| formula | space group | case | theory | formation energy [eV] |
|---|---|---|---|---|
| YCo2Ge2 | #139 | neutral V_Y center, 25-atom cell, from the pure elements | PET-OMat-S (machine-learned potential) | 3.69 |
| SnGeSi6 | #111 | neutral Si_Ge center, 32-atom cell, from the pure elements | PET-OMat-S (machine-learned potential) | -0.03 |
| Zr10Al6O | #162 | neutral V_Zr center (site 3 of 3), 34-atom cell, from the pure elements | MACE-MPA-0 (machine-learned potential) | 2.34 |
| Pt5InAs | P4/mmm | neutral Pt-on-As antisite, 28-atom cell, from the pure elements | GGA-PBE | 2.10 |